compound & symmetry & system & theory & remark & result \\
\hline
bixbyite diindium trioxide & Ia-3, #206 & iron replacing indium, charge 0, spin 5/2, on the In site with 6 O at a mean 2.19 Å, about C2 symmetry, nucleus: Fe with 6 O at 2.02 to 2.16 Å, part of the defect and with the most spin & DD-PBE0 on HSE06 geometries & - & net spin on the atom (in its Voronoi cell) 4.301 electrons \\
TaSi2 (tantalum disilicide) & P6_222, #180 & Cu substituting for Ta at the (0001) stacking fault, R = 1/6[2-1-10] & PBEsol on r²SCAN geometries & not checked against measurements; a lower structure may be missing & segregation energy (on the site nearest the fault plane, negative if bound) 0.313 eV; segregation energy (on the lowest site near the fault, negative if bound) -0.100 eV \\
the gas-phase reaction Hf(tBu)Cl3 → HfHCl3 + Me2C=CH2 & - & - & transition-state theory on ωB97M-V//PBE0-D3(BJ) & not checked against measurements & log10 of the high-pressure rate constant in s⁻¹ (200 °C) -1.2; log10 of the high-pressure rate constant in s⁻¹ (300 °C) 1.4; log10 of the high-pressure rate constant in s⁻¹ (400 °C) 3.2 \\
SiO2 on polar-face GaN & - & Ga atom (bonded to 3 N at 1.97 to 2.10 Å and 1 Ga at 2.67 Å; 1.8 Å from the defect's centre; 5.8 Å into the GaN from the interface at the Ga face (0001) of GaN) at an N vacancy (charge -1; 5.9 Å into the GaN from the interface at the N face (000-1) of GaN) in a stack & PBEsol ΔSCF on HSE06 geometries & atoms' shifts narrowly missed their lab check; one small model of the interface & core-level Ga 2p binding-energy shift (relative to the same atom without the defect) -0.76 eV; initial-state part of the Ga 2p shift (relative to the same atom without the defect) -0.27 eV; final-state (screening) part of the Ga 2p shift (relative to the same atom without the defect) -0.49 eV \\
reaction Al(Me-amd)Cl* → Al(Me-amd)* + Cl* on Al-terminated θ-CuAl2(001) & - & Me-amd: N,N'-dimethylacetamidinate & rev-vdW-DF2 & - & Al-Cl distance in the transition state (breaking bond) 3.81 Å; magnitude of the transition state's imaginary frequency (rigid slab) 66 cm-1; net Bader charge on the adsorbate in the transition state -2.18 e; zero-point correction to the forward barrier -0.04 eV \\
Si2H6* → SiH3SiH2* + H* on Mo(110) precovered with 7.1 F/nm² & - & supercell area of 1.12 nm² & optB88-vdW//rev-vdW-DF2 & the same calculation in rev-vdW-DF2 missed its lab check on clean surfaces' barriers; the layer rearranges into a higher form than its reference, and a lower one may exist; an adsorbate has partly split; an adsorbed state may be short-lived; it may split as it lands; the barrier may be far too high, as the path may not begin at the reactant's lowest pose & activation barrier from the adsorbed reactant 0.40 eV \\
gas-phase reaction of TaF5 with Al(N(CH3)2)3 giving Ta(N(CH3)2)F4 and Al(N(CH3)2)2F by ligand exchange & - & - & collision theory for hard spheres 5 Å across & not checked against measurements; no saddle was found, and the real rate may be far lower; the pair may be trapped as a complex & log10 of an upper bound on the rate constant in cm³ molecule⁻¹ s⁻¹ (100 °C, high-pressure limit) -9.7; log10 of an upper bound on the rate constant in cm³ molecule⁻¹ s⁻¹ (200 °C, high-pressure limit) -9.6; log10 of an upper bound on the rate constant in cm³ molecule⁻¹ s⁻¹ (300 °C, high-pressure limit) -9.6; log10 of an upper bound on the rate constant in cm³ molecule⁻¹ s⁻¹ (400 °C, high-pressure limit) -9.5 \\
gas-phase reaction between ZrF4 and SiH3 yielding ZrF3 and SiH3F by abstraction & - & - & ωB97X-D3(BJ) & - & Zr-F distance (reacting bond in the first reactant) 1.90 Å; Zr-F Mayer bond order (reacting bond in the first reactant) 0.92; Hirshfeld charge on the Zr in the first reactant 1.06 e \\
Langmuir–Hinshelwood step NH3* + I* → NH2* + HI* on the Ni-terminated (100) face of δ-Ni2Si (lattice parameters b < a < c) & - & - & harmonic transition-state theory on RPBE//rev-vdW-DF2 & - & log10 of the forward rate constant in s⁻¹ (200 °C, per site at unit coverages) -8.3; log10 of the forward rate constant in s⁻¹ (300 °C, per site at unit coverages) -4.8; log10 of the forward rate constant in s⁻¹ (400 °C, per site at unit coverages) -2.3; log10 of the backward rate constant in s⁻¹ (300 °C, per site at unit coverages) 9.2 \\
CrB-type YGe & - & unit cell chosen so that c < a < b & r²SCAN + Boltzmann transport with electron-phonon scattering & this method missed its lab check on Hall coefficients for a constant mean free path; so anisotropic that a polycrystal's value can lie far from the mean & ordinary weak-field Hall coefficient at 295 K (negative if electron-like) (field along a) 0.276 ×10⁻¹⁰ m³/C; ordinary weak-field Hall coefficient at 295 K (negative if electron-like) (field along b) 4.82 ×10⁻¹⁰ m³/C; ordinary weak-field Hall coefficient at 295 K (negative if electron-like) (field along c) 9.89 ×10⁻¹⁰ m³/C; ordinary weak-field Hall coefficient at 295 K (negative if electron-like) (averaged over directions) 4.99 ×10⁻¹⁰ m³/C; phonon-limited Hall mobility at 295 K (from the means over directions) 17 cm²/(V s) \\
YCu2Si2 & I4/mmm & r2SCAN structure & r²SCAN+SOC + Boltzmann transport with a constant mean free path & the same calculation in r2SCAN missed its lab check & ordinary weak-field Hall coefficient at 295 K (negative if electron-like) (field along a) 3.73 ×10⁻¹⁰ m³/C; ordinary weak-field Hall coefficient at 295 K (negative if electron-like) (field along c) 2.44 ×10⁻¹⁰ m³/C; ordinary weak-field Hall coefficient at 295 K (negative if electron-like) (averaged over directions) 3.30 ×10⁻¹⁰ m³/C \\
Rh & Fm-3m & in biaxial tension in (111), equal strains in the plane, free along its normal & r²SCAN & run without spin, though a magnetic state lies lower at the highest stress; past the first instability in r2SCAN & lowest phonon frequency (over a small supercell's wavevectors without the translations, negative if imaginary, at 10% biaxial strain) -2.48 THz; lowest phonon frequency (over a small supercell's wavevectors without the translations, negative if imaginary, at 12% biaxial strain) -3.60 THz \\
fluorinated α-Al2O3(0001) with 15.3 F/nm² & - & reaction Al(OCH3)3* → Al vacancy + Al(OCH3)3(g) at a top Al atom (originally bonded to 3 O and 3 F), 1.37 nm² supercell & r²SCAN+rVV10 & not checked against measurements; a state may be metastable & desorption energy of the etch product 5.46 eV \\
an interstitial O2 molecule in amorphous In-Ga-Zn oxide (In:Ga:Zn = 1:1:4) & - & charge -1, as a superoxide ion, with O bonded to Zn at 2.18 Å, and O bonded to Ga at 2.07 Å, Zn at 2.26 Å & r²SCAN & a learned potential made the glass & O-O bond length 1.328 Å; highest harmonic wavenumber of the defect's atoms, with the host held 1165 cm-1; mean Bader charge of that O -0.41 e \\
monoclinic ZrO2 & P21/c & Fe on Zr's site, charge 0, spin 2, about C1 symmetry, nucleus: Zr with 7 O at 2.04 to 2.27 Å, 3.15 Å from the atom with the most spin & r²SCAN on HSE06 geometries & hardly checked against measurements for such a metal; the ground state is unsure; the isotropic part lacks core polarization; in a test radical the isotropic part was over 25% off the all-electron value & axial ⁹¹Zr hyperfine coupling b (A∥ = a + 2b) -0.68 MHz \\
anatase (titanium(IV) oxide) & - & copper replacing titanium, charge 0, spin 3/2, about C2v symmetry, nucleus: O with 2 Ti at 1.92 Å and 1 Cu at 1.97 Å, 1.97 Å from the atom with the most spin & DD-PBE0 on HSE06 geometries & a lower, rearranged state exists & isotropic ¹⁷O hyperfine coupling a -17.1 MHz; axial ¹⁷O hyperfine coupling b (A∥ = a + 2b) -11.6 MHz; net spin on the atom (in its Voronoi cell) 0.209 electrons \\
amorphous phase of In-Ga-Zn-O with 2:1:2 cation stoichiometry & - & In atom (bonded to 6 O; to 5 O without the defect; 3.35 Å from the defect) at interstitial H (charge -1; as a hydroxyl; nearest metals Ga at 2.3 Å, In at 2.4 Å, In at 2.6 Å, Zn at 2.7 Å and In at 2.9 Å) & LAK on r²SCAN geometries & such values missed their lab check, which had only other elements; a learned potential made the glass; metals trap two of the electrons, and in HSE06 such forms are almost never as stable as charge +1 & quadrupole coupling C_Q of ¹¹⁵In -278 MHz \\
adsorption structure of HF on bare, non-hydroxylated m-HfO2(-111) & - & coverage 0.76 per nm², reacted: split into F (on Hf) and H (on O), 1 F-H bond opened & HSE06-D3//r²SCAN+rVV10 & not checked against measurements & reactive adsorption energy from the gas (negative if exothermic) -2.11 eV \\
rutile-type TiO2–ZrO2 superlattice with (001) interfaces & - & 1 and 1 cation planes in turn, stress-free, space group Cmc21, the ideal rutile cell's axes a ≤ b & GGA-PBEsol & not checked against measurements; the cell is polar, so this may be a frozen ferroelectric's response; undoped rutile TiO2 comes out much too soft & ionic polarization from formal charges 23.5 μC/cm² \\
amorphous phase of In-Ga-Zn-O with 1:3:6 cation stoichiometry & - & O atom (neighbours Ga at 1.88 Å (which has 4 O), Zn at 1.98 Å (4 O), Zn at 2.10 Å (4 O), In at 2.25 Å (5 O)), defect-free quenched configuration #2, spectral broadening 1 eV, measured ZnO peak used as the energy calibration standard & r²SCAN with half a core hole & such values missed their lab check; a learned potential made the glass & onset of the O K-edge absorption (where the cross-section reaches 0.25 Mb) 532.28 eV; centroid of the O K-edge absorption (over 528 to 548 eV) 538.70 eV; peak energy of the O K-edge absorption (1st of 3 peaks) 534.0 eV; peak energy of the O K-edge absorption (2nd of 3 peaks) 537.4 eV; peak energy of the O K-edge absorption (3rd of 3 peaks) 542.2 eV \\
the aqueous cleavage of the Si-N bond of Si(NH2)2F-NHSiH3 (a cluster model of silicon nitride) by water & - & 3 further explicit waters, in pure water, associative path & ωB97M-V/C-PCM//B3LYP-D4 & this method missed its lab check; in ωB97M-V/SMD it lies below a neighboring minimum, so is no barrier from that side & Gibbs energy of the fourth transition state relative to the separated reactants (H transfer, 25 °C) 29.4 kJ/mol \\
BC* dissociation into B* and C* on the Al-terminated Al3Ta(110) surface & - & - & r²SCAN+rVV10//rev-vdW-DF2 & the same calculation in rev-vdW-DF2 missed its lab check & activation barrier from the adsorbed reactant 2.31 eV \\
amorphous SiBCN with 8% H (modelled as Si28B24N54C8H10) & - & reaction Si-N + HF → Si-F + H-N of one molecule with one Si-N bond, at one 1.83 Å bond picked for a low product, with the attacked Si bonded to 3 N and 1 C, and the leaving N to 1 B and 2 Si at angles of 97° and 127° to the bond & rev-vdW-DF2 on r²SCAN+rVV10 geometries & not checked against measurements; the glass is a bond-switching model; this glass's gap and easiest reactions may be those of defects & energy of the molecule beside the bond before it reacts (relative to the free gas and the empty glass) -0.26 eV \\
pristine tungsten (110) substrate & - & surface W atom (bonded to 10 W, and to Cl of the adsorbate; level with the adsorbate-free surface's top heavy atom; one of 9 alike) beside reacted MoCl5 (split into Cl2Mo (on W) and 3 × Cl (on W)), surface coverage 0.88 nm⁻² & RPBE ΔSCF on r²SCAN+rVV10 geometries & its lab check passed, but had no case like this; other products may be lower & core-level W 4f7/2 binding energy (from the Fermi level, calibrated to one measured line) 31.18 eV; core-level W 4f7/2 binding-energy shift (relative to the substrate's own line) -0.21 eV \\
gaseous W(NH2)2⁺ & - & quartet, cation of: diamidotungsten & ωB97X-D3(BJ) & - & Hirshfeld charge on the W atom 0.81 e; Hirshfeld charge on each amido ligand 0.10 e; Hirshfeld spin population on the W atom 2.91; Hirshfeld spin population on each amido ligand 0.04 \\
rock salt AlN with O on 6.25% of the anion sites and compensating vacancies on 2.08% of the cation sites & - & stress-free, Al47N45O3 cell & GGA-PBEsol & the same calculation in r2SCAN+rVV10 missed its lab check & energy relative to the wurtzite phase 201.4 meV per formula unit \\
intermediate in the aqueous cleavage of the Si-H bond of Si(OSiH3)(SiH3)(OH)-H (a cluster model of silicon with oxygen) by HF & - & 3 further explicit waters, etchant at 1 mol/L, associative path; at this point: adduct & ωB97M-V/SMD//B3LYP-D4 & - & Si-H Wiberg bond order (bond to the leaving group) 0.87; intrinsic atomic orbital charge on the central Si 1.25 e; intrinsic atomic orbital charge on the leaving H -0.20 e; Si-F Wiberg bond order (new bond) 0.50 \\
cluster of 6 Ru atoms on Ru(0001) & - & energetically preferred flat adsorption geometry & r²SCAN+rVV10 & - & shortest Ru-Ru distance within the cluster 2.56 Å; shortest distance to a surface Ru atom 2.48 Å; net Bader charge on the cluster -0.16 e; net Hirshfeld spin moment on the cluster 3.3 μB; adhesion energy against the free cluster frozen in this shape (positive if bound) 19.82 eV \\
Co(CH2CHCH2)(CO)2* → Co(CO)2* + CH2CHCH2* on Co(0001) & - & - & harmonic transition-state theory on r²SCAN+rVV10//rev-vdW-DF2 & the same calculation in rev-vdW-DF2 missed its lab check on barriers; its magnetic state may differ from rev-vdW-DF2's & log10 of the forward rate constant in s⁻¹ (200 °C) 9.3; log10 of the forward rate constant in s⁻¹ (300 °C) 9.9; log10 of the forward rate constant in s⁻¹ (400 °C) 10.3; log10 of the backward rate constant in s⁻¹ (300 °C, per site at unit coverages) 6.3 \\
gas-phase reaction InMe2(Me-amd) → InMe(Me-amd) + Me & - & Me-amd: N,N'-dimethylacetamidinato & a collision-limit estimate on PBE0-D3(BJ) & not checked against measurements & log10 of an upper bound on the high-pressure rate constant in s⁻¹ (200 °C) -10.7; log10 of an upper bound on the high-pressure rate constant in s⁻¹ (300 °C) -5.6; log10 of an upper bound on the high-pressure rate constant in s⁻¹ (400 °C) -2.0 \\
SiHI2* → SiHI* + I* on the Si-terminated tetragonal MoSi2(112) surface & - & - & rev-vdW-DF2 & not checked against measurements & reaction energy (each species adsorbed separately) -0.49 eV \\
Al (aluminium) & Fm-3m, #225 & substitutional gallium atom & r²SCAN & - & relaxation volume (216-site supercell) 0.9 Å³; distance from the defect atom to the nearest Al atom 2.83 Å \\